Calculated properties

indium gallium nitride (InGa3N4) (No. 8) by r2SCAN (remark: signs depend on the cell's orientation) → piezoelectric stress coefficient (e31) 0.52 C/m², piezoelectric stress coefficient (e32) -0.37 C/m², piezoelectric stress coefficient (e33) -0.08 C/m², piezoelectric stress coefficient (e35) -0.05 C/m²
F5 O1 Ti1 Tl3 (No. 1) by r2SCAN (remark: has imaginary modes) → most imaginary phonon frequency -12 cm-1, highest phonon frequency 836 cm-1, highest longitudinal phonon frequency at gamma 836 cm-1
manganese aluminum silicide (MnAlSi) (No. 107) by r2SCAN → vibrational free energy (50 K) 60 meV/atom, vibrational free energy (100 K) 59 meV/atom, vibrational free energy (200 K) 52 meV/atom, vibrational free energy (298 K) 38 meV/atom, vibrational free energy (600 K) -45 meV/atom, vibrational free energy (1000 K) -211 meV/atom
Sc3CrO6 (R-3), at 600 K by r2SCAN+U → lattice thermal conductivity 8.6 W/(m K), isotopically pure lattice thermal conductivity 8.6 W/(m K), lattice thermal conductivity in 100 nm grains 6.4 W/(m K), lattice thermal diffusivity 2.6 mm²/s, isochoric heat capacity 3.36 MJ/(m³ K), heat capacity weighted anharmonic linewidth percent of frequency 2.3
Ba1 Cu1 Fe1 Lu1 O5 (No. 99) by r2SCAN+U → highest mode slope 3.5 cm-1/GPa, highest mode Gruneisen parameter 0.55, bulk modulus 99 GPa
Ba2 O18 Te3 V4 (No. 15) by r2SCAN → static dielectric constant 13.8
Ba2 Ge1 Se2 Te2 (No. 11), mobile holes (h⁺) by HSE06 with spin–orbit coupling → Seebeck coefficient at 600 K (doping 1e+18 per cm³) 512 μV/K, Seebeck coefficient at 600 K (doping 1e+19 per cm³) 317 μV/K, Seebeck coefficient at 600 K (doping 1e+20 per cm³) 144 μV/K, Seebeck coefficient at 600 K (doping 1e+21 per cm³) 41 μV/K
La2PdS3 (C2/c) by r2SCAN+rVV10 (remark: without LO-TO splitting) → highest zone-center phonon frequency 341 cm-1